DFT results

adsorbed cyclo-CH$_2$CH$_2$CH$_2$CH$_2$CHCH on hexagonal MoSi$_2$(10-11) with Si termination by optB88-vdW//rev-vdW-DF2 (remark: the same calculation in rev-vdW-DF2 missed its lab check on binding energies) -> Gibbs adsorption energy within the harmonic approximation at 200 °C and 10 Pa -0.01 eV, Gibbs adsorption energy within the harmonic approximation at 300 °C and 10 Pa 0.27 eV, Gibbs adsorption energy within the harmonic approximation at 400 °C and 10 Pa 0.55 eV
H2O adsorbed on Mo(110) by RPBE//rev-vdW-DF2 (remark: the same calculation in rev-vdW-DF2 missed its lab check on binding energies) -> Gibbs adsorption energy within the harmonic approximation at 200 °C and 10 Pa 0.78 eV, Gibbs adsorption energy within the harmonic approximation at 300 °C and 10 Pa 0.98 eV, Gibbs adsorption energy within the harmonic approximation at 400 °C and 10 Pa 1.19 eV
CH$_3$C(CH$_2$)OH on the (10-11) surface of ruthenium by optB88-vdW//rev-vdW-DF2 (remark: the same calculation in rev-vdW-DF2 missed its lab check on binding energies) -> Gibbs adsorption energy within the harmonic approximation at 200 °C and 10 Pa -0.32 eV, Gibbs adsorption energy within the harmonic approximation at 300 °C and 10 Pa -0.04 eV, Gibbs adsorption energy within the harmonic approximation at 400 °C and 10 Pa 0.24 eV
AlH2(dmap) adsorbed on Al-terminated θ-CuAl2(001), dmap: 1-dimethylamino-2-propoxide by r2SCAN+rVV10//rev-vdW-DF2 (remark: the same calculation in rev-vdW-DF2 missed its lab check on binding energies) -> Gibbs adsorption energy within the harmonic approximation at 200 °C and 10 Pa -1.03 eV, Gibbs adsorption energy within the harmonic approximation at 300 °C and 10 Pa -0.73 eV, Gibbs adsorption energy within the harmonic approximation at 400 °C and 10 Pa -0.44 eV